Within rev-vdW-DF2, Ta₄Nb₂VC₇ (tantalum niobium vanadium carbide) (space group R3m, No. 160) is found to have a DOS within ~0.4 eV of EF of 0.382 states/eV per atom.

intermetallic VZn₂Ga (space group P4/mmm, No. 123) was studied in PBEsol, where its DOS within ~0.4 eV of EF equals 0.411 states/eV per atom.

intermetallic Ru₅Al₆ (space group C2/m, No. 12) was studied in PBEsol, where its DOS within ~0.4 eV of EF equals 0.738 states/eV per atom.

Within LDA, intermetallic Mg₇Zn (space group P-6m2, No. 187) (remark: doubtful) is found to have a DOS within ~0.4 eV of EF of 0.340 states/eV per atom.

Within PBEsol, Rh3Cu3Ag (space group Cmcm) is found to have a DOS within ~0.4 eV of EF of 0.973 states/eV per atom and an alloy formation enthalpy from the I4/mmm parent compounds Rh₃Cu₄ and Rh₃Ag₄ of 26.01 meV/atom.

Within SOGGA, intermetallic Co₄Ni₃ (space group P6₃/m, No. 176) is found to have a DOS within ~0.4 eV of EF of 1.067 states/eV per atom, a spin polarization P close to the Fermi level of -66.04 % and a largest on-site spin moment of 1.668 μB.

intermetallic MnAu₅In (space group P4/mmm, No. 123) was studied in PBEsol, where its DOS within ~0.4 eV of EF equals 0.445 states/eV per atom, its spin polarization P close to the Fermi level equals -24.42 % and its largest on-site spin moment equals 4.119 μB.

Within HSE06, Au substituting for Ni in NbNi2Al (space group P4/mmm) (12.5% Au) is found to have a DOS within ~0.4 eV of EF of 0.505 states/eV per atom.